Computed values

Ba3CaZr4O12 [P-42m] | rigid-ion Morse (force field) (remark: doubtful: the cell and its end members may not have kept one structure) | energy of mixing ΔE_mix (reference states: BaZrO3 and CaZrO3, both in space group I4/mcm) 22.98 meV atom⁻¹
BaCaZr2O6 [I-42m] | DFT-LDA (remark: doubtful: it includes the strain energy of another functional's geometry) | energy of mixing ΔE_mix (reference states: BaZrO3 and CaZrO3, both in space group I4/mcm) 12.42 meV atom⁻¹
BaCa3Zr4O12 [P-42m] | SevenNet-l3i5+D3(BJ) (machine-learned potential) (remark: doubtful: the cell and its end members may not have kept one structure) | energy of mixing ΔE_mix (reference states: BaZrO3 and CaZrO3, both in space group I4/mcm) 11.96 meV atom⁻¹